HSE06 run on Cd4Te3Se (space group P-43m), hydrogen in an interstitial position finished: trap level E_t − E_v (+/0) = 1.43 eV, trap depth E_c − E_t (+/0) = 0.01 eV
r²SCAN with HSE06 band edges run on Pr2O2Te (space group I4/mmm), Sm on Pr's site finished: number of unpaired non-4f electrons (q = +1) = 1, number of unpaired non-4f electrons (q = 0) = 0.00
r²SCAN run on Pd2TmSi2(101) surface (space group I4/mmm), Tm termination above Pd finished: E_vac − E_F = 2.73 eV
r²SCAN on a learned potential's paths run on NbGaO4 (space group C2/m), gallium diffusion via vacancies, ion charge: 3, path: the easiest finished: migration energy ΔE_m = 1.56 eV